Simulation summary

| Compound | System | Method | Remark | Result |
|---|---|---|---|---|
| reaction Ru(EtCp)2* → Ru(EtCp)* + (EtCp)* on Ru(10-15) precovered with 1.2 (EtCp) per nm² | periodic surface cell of 1.69 square nanometres | optB88-vdW//rev-vdW-DF2 | the same calculation in rev-vdW-DF2 missed its lab check on clean surfaces' barriers | transition-state energy relative to the gas-phase reactant -2.28 eV; change in transition-state energy from the clean surface, with both energies relative to the gas 0.58 eV |
| surface reaction SiH3I_ads → SiH2I_ads + H_ads on single-crystal Mo(111) | - | r2SCAN+rVV10//rev-vdW-DF2 | the same calculation in rev-vdW-DF2 missed its lab check; it probably has a faster way to split; only an estimate, as no saddle converged; a reactant or product has no intact minimum | transition-state energy relative to the gas-phase reactant -2.47 eV |
| SiH4(ads) → SiH3(ads) + H(ads) on acetylacetonate-covered Rh(111) (1.3 ligands/nm²) | 1.57 nm² cell, acac: acetylacetonate | RPBE//rev-vdW-DF2 | the path may rise further; only an estimate, as no saddle converged; further bonds break past the saddle | transition-state energy relative to the gas-phase reactant 0.16 eV |
| elementary step IrF6* → IrF5* + F* on Si-covered Ir(111) with 7.8 preadsorbed Si atoms per nm² | periodic surface cell of 1.03 square nanometres | rev-vdW-DF2 | this method missed its lab check on clean surfaces' barriers; the surface itself rearranges; further bonds break past the saddle | transition-state energy relative to the gas-phase reactant -4.49 eV |